Calculated properties

crystal & space group & case & theory & mean atomic volume [Å³/atom] \\
\hline
MgCaSr2Cl8 & Cmmm & biaxial ε∥ = +1%, (100) plane & MACE-MPA-0 (machine-learned potential) & 30.3 \\